a-InGaZnO (In:Ga:Zn = 1:3:2) with one O atom replaced by Cl, site: O, original bonds: O–Ga 1.82 Å, O–Ga 1.88 Å, O–Zn 1.94 Å
functional: HSE06
remark: a learned potential made the glass; not checked against measurements; one site in one model
reaction energy of filling the O vacancy (negative if favourable) (from ½Cl2, charge 0 when empty and +1 when filled, Fermi level at the conduction band minimum): -1.22 eV
reaction energy of filling the O vacancy (negative if favourable) (from ½Cl2, charge +2 when empty and +1 when filled, Fermi level at the conduction band minimum): -2.55 eV

Ru(0001) (bare) versus SiOCH, represented by methylated amorphous SiO₂ with 2.8 Si–CH₃ and 1.4 OH per nm², initial uptake of bis(cyclopentadienyl)cobalt with no inhibitor, precursor partial pressure 10 Pa
functional: transition-state theory on rev-vdW-DF2//r2SCAN+rVV10 (no better than guessing on published processes)
remark: this method missed its lab check on sticking probabilities; first steps on ideal surfaces, not a film's selectivity; one patch of a glass that a learned potential made; the slab may have a lower form; this approach missed its lab check on selectivity; uptake on Ru(0001) may be too high
log10 of the uptake rate on Ru(0001) over that on SiOCH (150 °C): 15.3
log10 of the uptake rate on Ru(0001) over that on SiOCH (250 °C): 12.3
log10 of the uptake rate on Ru(0001) over that on SiOCH (350 °C): 10.3

Ir on Mo's site in free-standing monolayer 2H-MoTe2
functional: HSE06
remark: a hybrid suits the metal reservoir poorly; a lower bound, as the guest's own compounds aren't counted; not checked against measurements
formation energy when neutral (Mo-rich, with Ir from fcc Ir): 1.39 eV
formation energy when neutral (Te-rich, with Ir from fcc Ir): 0.39 eV

methyl-functionalized amorphous SiO₂ (model of SiOCH) with 2.8 Si-CH₃/nm² and 1.4 OH/nm², reaction O-H* + Ru(EtCp)(dmpd) → O-Ru(EtCp)* + Hdmpd (Ru(EtCp)(dmpd) = (2,4-dimethylpentadienyl)(ethylcyclopentadienyl)ruthenium), 1.45 nm² supercell, gas pressure 10 Pa
functional: transition-state theory on ωB97M-V//r2SCAN+rVV10
remark: r2SCAN+rVV10 missed its lab check on sticking probabilities; one patch of a glass that a learned potential made; the saddle may be that of another motion; the slab may have a lower form
Arrhenius activation energy of the reaction from the adsorbed state (250 °C): 1.47 eV
log10 of the rate constant of the reaction from the adsorbed state in s⁻¹ (250 °C): -1.1
log10 of the reverse rate constant in s⁻¹ (250 °C): 4.0
log10 of the forward rate per site in s⁻¹, ignoring the reverse reaction (250 °C): -5.9

cubic Y₂O₃ in #206, interstitial P atom
functional: r2SCAN with HSE06 band edges
remark: a lower state may be missing
zero phonon line (hole capture at charge -1): 3.33 eV
relaxation energy (hole capture at charge -1): 1.25 eV
emission width at 300 K (hole capture at charge -1): 0.68 eV

amorphous In-Ga-Zn-O (In:Ga:Zn = 2:1:1), H atom (of a hydroxyl; nearest O at 1.060 and 1.36 Å; its O has Zn at 1.94 Å (which has 4 O), Zn at 2.10 Å (5 O), In at 2.21 Å (5 O)) at interstitial H (charge -1; as a hydroxyl; nearest metals Zn at 2.1 Å, Zn at 2.3 Å, Ga at 2.3 Å, In at 2.7 Å and In at 3.0 Å)
functional: HSE06 on r2SCAN geometries
remark: such values missed their lab check, which had only other elements; a learned potential made the glass; it may ionize in a larger cell; metals trap two of the electrons, and in HSE06 such forms are almost never as stable as charge +1
quadrupole coupling C_Q of ²H: 0.095 MHz
field-gradient asymmetry η: 0.16

gaseous isopropoxodimethylgallium (GaMe2(OiPr)), Ga atom (bonded to O and 2 C), isolated molecular species
functional: PBEsol ΔSCF on r2SCAN+rVV10 geometries
remark: its lab check passed, but lacked some of these elements; its calibration, in a metal, may not carry over
core-level Ga 2p3/2 binding energy (from the vacuum level, calibrated to one measured line): 1123.19 eV

the reaction O2* → 2 O* on Ir(111) precovered with 1.9 (MeCp) per nm², 1.61 nm² cell
functional: optB88-vdW//rev-vdW-DF2
remark: the same calculation in rev-vdW-DF2 missed its lab check on clean surfaces' barriers; the clean surface's cell may differ in width
energy of the transition state less that on the clean surface, both relative to the gas: -0.23 eV

Li atom adsorbed on the Al/Li-terminated (110) surface of L1_2 Al₃Li, surface atoms displaced to the lowest-energy structure found in the as-cut cell
functional: PBEsol + transition-state theory with r2SCAN vibrations
remark: the same calculation in r2SCAN missed its lab check on pure metals' adatoms; this form of the face wouldn't be stable in equilibrium
log10 of the defect's own diffusion coefficient in cm²/s at 300 °C (across [001]): -5.8

H-doped (11-24)[1-100] symmetric tilt GB in hcp Ru, 0.65 nm² per solute atom
functional: r2SCAN
remark: only its sign was checked against measurements; the host has moments that may be an artifact
Rice-Wang change in the work of separation per solute atom (negative if embrittling) (solute at its most stable site on either fracture surface): -0.52 eV
change in the work of separation per area (solute at its most stable site on either fracture surface): -0.13 J/m²

silicon (100) surface in the 2×1 reconstruction with one hydrogen atom bonded to each dimer atom, O atom (bonded to 2 Si of the surface) of reacted RuO4 (split into O2Ru (on Si) and 2 × O (on Si)), adsorption density 0.85 nm⁻²
functional: HSE06 ΔSCF on r2SCAN+rVV10 geometries
remark: not checked against measurements; other products may be lower
core-level O 1s binding-energy shift (relative to O bonded to Ru in gaseous RuO4): -3.64 eV

a shorted capacitor of wurtzite Al0.67Sc0.33N (0001) between Pt(001) electrodes, 8 cation planes thick, ordered alloy with zigzag chains of the rarer cation, fcc Pt strained to fit the film, abrupt single-domain model, planes counted from the interface that the polarization points away from
functional: r2SCAN+rVV10
remark: not checked against measurements; the electrode is strained by up to 5.8%
mean cation Bader charge in cation plane 7: 2.23 e
mean cation Bader charge in cation plane 8: 2.18 e

clean GaN(0001)-2×2 with Ga adatoms, band of the antisymmetric stretch of H bonded to two Ga (mixed with the symmetric stretch of H bonded to two Ga; one mode per cell) at the reacting site after the step H2(g) → H* + H* (at an adatom and the nearest rest atom (bare Ga and bare Ga)), 1.0 nm² per periodic cell
functional: r2SCAN+rVV10
remark: the product may have lower forms
share of the named motion in the band: 51 %

clean (110) surface of tungsten, (dimethylamino)dimethyl(3,3,3-trifluoropropyl)silane adsorbed, in-plane cell area 1.13 nm²
functional: rev-vdW-DF2//r2SCAN+rVV10
remark: this method missed its lab check on desorption
molecular adsorption energy (negative if bound): -1.21 eV

Pca2₁ Hf₀.₅Zr₀.₅O₂ with 9.38% Mg on cation sites, compensated by vacancies on 4.69% of O sites, fully relaxed, one Zr₁₅Hf₁₄Mg₃O₆₁ special quasirandom structure (SQS), single-domain, x_1 along the long axis and x_3 along P, with P referenced to fluorite
functional: r2SCAN
remark: not checked against measurements
piezoelectric constant e33: -0.73 C/m²
piezoelectric constant e31: -0.15 C/m²
piezoelectric constant e32: -0.91 C/m²
piezoelectric constant e15: 0.15 C/m²
piezoelectric constant e24: 0.89 C/m²

amorphous In-Ga-Zn-O (In:Ga:Zn = 2:1:3), O atom (bonded to 1 In, 1 Ga and 1 Zn; to 1 Ga and 2 Zn without the defect; 2.57 Å from the defect) at an O vacancy (charge +2; the missing O was bonded to 2 In, 1 Ga and 1 Zn; nearest metals In at 2.2 Å, Ga at 2.3 Å, In at 2.3 Å, Zn at 2.9 Å and Zn at 3.4 Å)
functional: HSE06 on r2SCAN geometries
remark: such values missed their lab check; a learned potential made the glass; includes a lasting rearrangement of the glass
quadrupole coupling C_Q of ¹⁷O: 5.40 MHz

sinoite (Si₂N₂O), N monovacancy complexed with an interstitial H atom, charge -1, spin 1/2, about C1 symmetry, nucleus: H with 1 Si at 1.54 Å, part of the defect, 1.54 Å from the atom with the most spin
functional: PBEsol on HSE06 geometries
remark: this charge is never the stable one
isotropic ¹H hyperfine coupling a: 88.2 MHz
axial ¹H hyperfine coupling b (A∥ = a + 2b): -4.18 MHz
net spin on the atom (in its Voronoi cell): 0.123 electrons

(Zn, Ti) co-doped layered hexagonal AlN with 8.33% Zn and 8.33% Ti on the cation sites, layers held flat, zero pressure, one Al₄₀Zn₄Ti₄N₄₈ SQS
functional: HSE06 on r2SCAN+rVV10 geometries
remark: not checked against measurements
highest filled level relative to the wurtzite phase's (aligned at the anions): 0.62 eV
lowest empty level relative to the wurtzite phase's (aligned at the anions): 0.21 eV

InGaZnO₄ in a low-density amorphous state at 5.24 g/cm³, metal atom (of those within 4 Å) whose 1s level changes most at interstitial H (charge +1)
functional: r2SCAN ΔSCF
remark: not checked against measurements; a learned potential made the glass; some sites include a lasting rearrangement of the glass
scatter (1σ) of the core-level In 3d binding-energy shift (over 6 sites where that is In): 0.26 eV
scatter (1σ) of the core-level Zn 2p binding-energy shift (over 14 sites where that is Zn): 0.28 eV

gaseous WOBr2⁻, doublet, anion of: dibromooxotungsten
functional: PBE0-D3(BJ)//ωB97X-D3(BJ)
electronic energy of the quartet relative to the doublet: 0.33 eV

the aqueous oxidation of the Ge-H bond of Ge(SiH3)F2-H (a cluster model of SiGe) by HO2⁻, 3 further explicit waters, etchant at 1 mol/L, multistep oxidation
functional: ωB97M-V/SMD//B3LYP-D4
remark: this method missed its lab check; no saddle was found, so a constrained structure stands in for it
electronic energy of the first transition state relative to the separated reactants (Ge-O forms): -31.9 kJ/mol

amorphous In-Ga-Zn-O (In:Ga:Zn = 3:1:2), O atom (of those within 4 Å) whose 1s level changes most at an O vacancy (charge 0)
functional: r2SCAN with half a core hole
remark: such values missed their lab check; a learned potential made the glass; some sites may ionize in a larger cell; some sites include a lasting rearrangement of the glass
onset of the O K-edge absorption (where the cross-section reaches 0.25 Mb, with 1 eV broadening, calibrated to ZnO's measured peak, mean over 14 sites): 531.48 eV
onset of the O K-edge absorption (where the cross-section reaches 0.25 Mb, with 1 eV broadening, calibrated to ZnO's measured peak, lowest of 14 sites): 530.61 eV
onset of the O K-edge absorption (where the cross-section reaches 0.25 Mb, with 1 eV broadening, calibrated to ZnO's measured peak, highest of 14 sites): 532.45 eV
scatter (1σ) of the onset of the O K-edge absorption (over 14 sites): 0.45 eV
centroid of the O K-edge absorption (over 528 to 548 eV, with 1 eV broadening, calibrated to ZnO's measured peak, mean over 14 sites): 538.64 eV
centroid of the O K-edge absorption (over 528 to 548 eV, with 1 eV broadening, calibrated to ZnO's measured peak, lowest of 14 sites): 538.15 eV

Ag₃Sn in #59, [100](010) slip, slip between neighbouring atomic layers 2.40 Å apart, cell setting with b < c < a
functional: r2SCAN
remark: not checked against measurements
unstable stacking fault energy (relaxed only along the normal): 391 mJ/m²
fraction of the slip at the energy's maximum (relaxed only along the normal): 0.27
greatest restoring stress (relaxed only along the normal): 3.87 GPa

amorphous In2O3, O atom (bonded to 4 In; 3.10 Å from the defect) at interstitial H (charge -1; as a hydroxyl; nearest metals In at 2.6 Å, In at 2.7 Å, In at 2.7 Å, In at 2.8 Å and In at 2.9 Å)
functional: LAK on r2SCAN geometries
remark: such values missed their lab check; a learned potential made the glass; it may ionize in a larger cell; metals trap two of the electrons, and in HSE06 such forms are almost never as stable as charge +1
quadrupole coupling C_Q of ¹⁷O: 3.10 MHz

Ge substituting for Sn in free-standing monolayer 1T-SnSe₂
functional: r2SCAN+rVV10
remark: a further charge may be stable
most stable charge with Fermi level in mid gap: 0.00 e

dissociative electron ionisation of an isolated TaClBr molecule giving neutral TaCl, Br⁺ and 2 outgoing electrons
functional: PBE0-D3(BJ)//ωB97X-D3(BJ)
remark: not checked against measurements; includes a large, rough spin-orbit shift; a ground state's spin is unsure
thermochemical threshold energy at 0 K: 16.37 eV

gaseous AlMeCl, name: chloro(methyl)aluminium
functional: B2GP-PLYP-D3(BJ)//ωB97X-D3(BJ)
adiabatic ionization energy: 6.91 eV

reactant complex of the gas-phase reaction Si(CH3)3(OCH3) + Si(OH)3(Si(OH)3) → Si(CH3)3(Si(OH)3) + Si(OH)3(OCH3), singlet; second reactant: a molecular model of an oxygen vacancy, which is an Si-Si bond; surface modeled: silica
functional: PW6B95-D3(BJ)//ωB97X-D3(BJ)
remark: not checked against measurements
enthalpy at 298 K relative to the separated reactants: -36.6 kJ/mol

the product complex of the gas-phase protolysis MoH2Cp2 + N2H4 → MoH(NH2NH)Cp2 + H2, singlet
functional: r2SCAN-D4//ωB97X-D3(BJ)
remark: not checked against measurements
enthalpy at 298 K relative to the separated reactants: 149.5 kJ/mol

wurtzite Al₀.₇₅Sc₀.₂₅N containing 8.33 at.% lanthanum relative to total cations, (0001) film, equibiaxial strain 0%, one SQS realization (Al₃₂Sc₁₂La₄N₄₈), lowest unconstrained path found for polarization switching in 48 f.u.
functional: r2SCAN+rVV10
remark: not checked against measurements
switching barrier: 62.7 meV per formula unit

dissociation of adsorbed CH₃Cl into CH₃* and Cl* on Al-terminated θ-CuAl₂(001)
functional: RPBE//rev-vdW-DF2
activation barrier from the adsorbed reactant: 0.46 eV
energy of the transition state relative to the gas-phase reactant: 0.51 eV

amorphous In-Ga-Zn-O (In:Ga:Zn = 1:4:1), O atom (bonded to 3 Ga; 3.63 Å from the defect) at interstitial H (charge -1; as H on metal; nearest metals Ga at 1.6 Å, Ga at 1.7 Å, Ga at 2.9 Å, Ga at 3.1 Å and Ga at 3.2 Å)
functional: r2SCAN
remark: such values missed their lab check; a learned potential made the glass; usually not the lowest form at this charge
quadrupole coupling C_Q of ¹⁷O: 5.20 MHz
field-gradient asymmetry η: 0.77